Computed values

Q: What does PET-MAD-S 1.6 (machine-learned potential) give for PbGe3O8 (space group P2/m)?
A: The shear modulus (VRH average) is 104.1 GPa, the isotropic Young's modulus in the Voigt–Reuss–Hill (VRH) scheme is 267.4 GPa, the polycrystalline Poisson's ratio ν (Hill average) is 0.285, the longitudinal acoustic velocity (polycrystalline average) is 6.866 km/s, the shear sound speed (polycrystalline) is 3.767 km/s and the elastic-constant Debye temperature TD is 572.1 K.

Q: What does PBEsol give for Lu3Cu2AgO6 (space group C2/m)?
A: The shear modulus (VRH average) is 36.30 GPa, the isotropic Young's modulus in the Voigt–Reuss–Hill (VRH) scheme is 99.63 GPa, the highest Γ-point phonon frequency of the simulation cell is 660.2 1/cm, the mixing energy relative to LuCuO2 and LuAgO2 in the R-3m structure is 13.28 meV atom⁻¹, the polycrystalline Poisson's ratio ν (Hill average) is 0.372 and the longitudinal acoustic velocity (polycrystalline average) is 4.702 km/s.

Task: estimate the MACE-MPA-0 (machine-learned potential) result for LiBa2SbO (space group P4/mmm).
Answer: shear modulus (VRH average) 23.98 GPa, isotropic Young's modulus in the Voigt–Reuss–Hill (VRH) scheme 59.01 GPa, elastic constant C11 73.98 GPa, elastic constant C12 18.92 GPa, elastic constant C13 27.49 GPa and elastic constant C33 41.29 GPa

Q: What does r²SCAN give for cubic cadmium telluride?
A: The shear modulus (VRH average) is 14.15 GPa, the isotropic Young's modulus in the Voigt–Reuss–Hill (VRH) scheme is 38.05 GPa, the elastic constant C11 is 51.89 GPa, the elastic constant C12 is 35.06 GPa and the elastic constant C44 is 20.05 GPa.
In the lab, it shows a shear modulus of 14.2 GPa, a Young's modulus of 37 GPa (zincblende), a C11 of 53.8 GPa (293 K), a C12 of 36.7 GPa (cubic) and a C44 of 20.4 GPa (cubic).

Q: What does MEAM (force field) give for MnFe3 (space group Pm-3m)?
A: The shear modulus (VRH average) is 46.35 GPa, the isotropic Young's modulus in the Voigt–Reuss–Hill (VRH) scheme is 127.1 GPa, the highest Γ-point phonon frequency of the simulation cell is 218.5 1/cm, the ΔH_mix from the Fm-3m end members Fe and Mn is -13.65 meV atom⁻¹, the polycrystalline Poisson's ratio ν (Hill average) is 0.371 and the longitudinal acoustic velocity (polycrystalline average) is 5.397 km/s.

Task: estimate the PET-OMat-S (machine-learned potential) result for PdCuZnAl (space group F-43m).
Answer: shear modulus (VRH average) 34.46 GPa, isotropic Young's modulus in the Voigt–Reuss–Hill (VRH) scheme 95.09 GPa, elastic constant C11 144.4 GPa, elastic constant C12 125.6 GPa, elastic constant C44 75.59 GPa and polycrystalline Poisson's ratio ν (Hill average) 0.380

Task: estimate the r²SCAN result for Sn4HgPbS2Te4 (space group Cm).
Answer: shear modulus (VRH average) 12.12 GPa, isotropic Young's modulus in the Voigt–Reuss–Hill (VRH) scheme 30.38 GPa, polycrystalline Poisson's ratio ν (Hill average) 0.254, longitudinal acoustic velocity (polycrystalline average) 2.397 km/s and shear sound speed (polycrystalline) 1.377 km/s

Q: What does SevenNet-0 (machine-learned potential) give for Co3IrSb4Te4 (space group R3)?
A: The shear modulus (VRH average) is 31.11 GPa, the isotropic Young's modulus in the Voigt–Reuss–Hill (VRH) scheme is 84.94 GPa, the highest Γ-point phonon frequency of the simulation cell is 166.9 1/cm, the mixing energy relative to IrSbTe and CoSbTe in the P213 structure is -0.632 meV atom⁻¹, the polycrystalline Poisson's ratio ν (Hill average) is 0.365 and the longitudinal acoustic velocity (polycrystalline average) is 4.062 km/s.

Task: estimate the EAM (force field) result for ZrTi3Au4Al4 (space group C2/m) (remark: doubtful: it relaxed to a cell whose proportions differ from the given one's by over 8%).
Answer: shear modulus (VRH average) 17.72 GPa, isotropic Young's modulus in the Voigt–Reuss–Hill (VRH) scheme 49.84 GPa, highest Γ-point phonon frequency of the simulation cell 248.1 1/cm, polycrystalline Poisson's ratio ν (Hill average) 0.406, longitudinal acoustic velocity (polycrystalline average) 3.632 km/s and shear sound speed (polycrystalline) 1.444 km/s

Task: estimate the PBEsol result for GaIn3As2PSb (space group Pm).
Answer: shear modulus (VRH average) 26.65 GPa, isotropic Young's modulus in the Voigt–Reuss–Hill (VRH) scheme 68.82 GPa, highest Γ-point phonon frequency of the simulation cell 297.0 1/cm, polycrystalline Poisson's ratio ν (Hill average) 0.291, HV (empirical estimate) 4.025 GPa and longitudinal acoustic velocity (polycrystalline average) 4.096 km/s

Q: What does Stillinger-Weber (force field) give for Zn5SeTe4 (space group Imm2)?
A: The shear modulus (VRH average) is 24.58 GPa, the isotropic Young's modulus in the Voigt–Reuss–Hill (VRH) scheme is 65.05 GPa, the polycrystalline Poisson's ratio ν (Hill average) is 0.323, the longitudinal acoustic velocity (polycrystalline average) is 4.101 km/s, the shear sound speed (polycrystalline) is 2.096 km/s and the elastic-constant Debye temperature TD is 232.5 K.

Task: estimate the PET-OMAD-S (machine-learned potential) result for TiIrGe (space group P63/mmc).
Answer: shear modulus (VRH average) 39.19 GPa, isotropic Young's modulus in the Voigt–Reuss–Hill (VRH) scheme 110.1 GPa, elastic constant C11 319.0 GPa, elastic constant C12 195.2 GPa, elastic constant C13 121.6 GPa and elastic constant C33 252.2 GPa

Task: estimate the PBEsol result for Na2SrSnBr6 (space group R3).
Answer: shear modulus (VRH average) 6.30 GPa, isotropic Young's modulus in the Voigt–Reuss–Hill (VRH) scheme 17.07 GPa, elastic constant C11 27.72 GPa, elastic constant C12 16.68 GPa and elastic constant C13 16.17 GPa

Q: What does PBEsol give for Ag2In2Zr2Te3Se3 (space group Pm)?
A: The shear modulus (VRH average) is 17.46 GPa, the isotropic Young's modulus in the Voigt–Reuss–Hill (VRH) scheme is 44.64 GPa, the highest Γ-point phonon frequency of the simulation cell is 221.4 1/cm, the mixing energy relative to AgInZrTe3 and AgInZrSe3 in the P21/m structure is 31.63 meV atom⁻¹, the polycrystalline Poisson's ratio ν (Hill average) is 0.278 and the longitudinal acoustic velocity (polycrystalline average) is 2.952 km/s.

Q: What does PET-OMAD-S (machine-learned potential) give for CaPbTe2 (space group R-3m)?
A: The shear modulus (VRH average) is 21.34 GPa, the isotropic Young's modulus in the Voigt–Reuss–Hill (VRH) scheme is 53.19 GPa, the elastic constant C11 is 62.07 GPa, the elastic constant C12 is 17.32 GPa, the elastic constant C13 is 25.95 GPa and the elastic constant C33 is 51.48 GPa.

Task: estimate the PBEsol result for In4AlAs5 (space group I-4m2).
Answer: shear modulus (VRH average) 28.41 GPa, isotropic Young's modulus in the Voigt–Reuss–Hill (VRH) scheme 73.33 GPa, elastic constant C11 102.5 GPa, elastic constant C12 27.77 GPa, elastic constant C13 45.79 GPa and elastic constant C33 81.92 GPa